DFT results

We ran r²SCAN on Hf3Hg2N2 (R-3m) and found that its elastic shear modulus is 66 GPa and its Young's modulus of elasticity is 175 GPa. When TaReO6 (P4/n) is calculated with r²SCAN+rVV10, the magnetic moment is 0.00 μB per atom. When the (11-20) surface of GaSeI (R3m) is calculated with r²SCAN+D4, the surface energy σ is 0.21 J/m2. When Sr6Ta5O18 (R-3, no. 148) is calculated with r²SCAN, the elastic shear modulus is 74 GPa and the Young's modulus of elasticity is 189 GPa. When Ni5RuAl3Te (P4/nmm, no. 129) is calculated with HSE06, the V/N is 14.9 Å3/atom. When Bi2In4S9 (P21/m, no. 11) is calculated with the study of doping limits (r²SCAN+rVV10, against HSE06's band edges), the n-type dopability limit below the conduction-band minimum (CBM) is 0.30 eV, the p-type doping limit relative to the valence band maximum is 0.66 eV and the larger of the n-type and p-type doping limits is 0.66 eV. When Y2Te3 (R-3m) is calculated with HSE06+D3, the E_form is -1.61 eV/atom. When Cu3Be4Al5O16 (P-1, no. 2) is calculated with r²SCAN+U, the incompressibility is 224 GPa. When Ba2CaB2N4 (R-3m, no. 166) is calculated with r²SCAN+rVV10, the E_form is -1.32 eV/atom. When the (110) face of Sc7HfV7O28(CO4) (Fmm2, no. 42) is calculated with r²SCAN, the surface energy σ is 0.91 J/m2. When RhSb2 (P21/c) is calculated with rev-vdW-DF2, the density is 8.60 g/cm3, the energy relative to competing phases is -46 meV/atom and the Fermi-level density of states is 0.05 per eV per atom. In the lab, it shows a density of 8.867 g/cm³ (arsenopyrite, 298 K). When Cd30SnSe24S8 (P-43m, no. 215) is calculated with r²SCAN+rVV10, the E_form is -0.69 eV/atom. We ran G₀W₀@r²SCAN on CsNa2BO3 (Pmmn, no. 59) and found that its smallest vertical quasi-particle gap at the G₀W₀ level with an r²SCAN reference is 4.91 eV and its r2SCAN-based G0W0 direct–fundamental gap difference is 0.00 eV. When the (010) face of CsRbAgNbS4 (C2/c, no. 15) (against: InP) is calculated with band alignment (HSE06, as a correction to r²SCAN+rVV10) (remark: about 0.4 eV more on a face of like energy), the hole barrier height Φh from InP (HSE06, most stable facet) is -0.54 eV and the barrier height min(Φe, Φh) from InP at the HSE06 level is -0.54 eV. We ran r²SCAN on In2Ti4N3 (R-3m, no. 166) and found that its elastic shear modulus is 98.3 GPa and its Young's modulus of elasticity is 246 GPa. When GeSi2N4 (P21/m, no. 11) is calculated with r²SCAN, the density is 3.98 g/cm3, the energy relative to competing phases is 9 meV/atom and the cohesive energy of the solid is 5.51 eV/atom.